Calculated properties

At the AM05 level, Nb₂SrCaBa₂O₉ (P3̄m1) (remark: doubtful: the cell and its end members may not have kept one structure) shows an E_mix (ref. Ba₃SrNb₂O₉ and Ca₃SrNb₂O₉, both P3̄m1) of 24.06 meV atom⁻¹.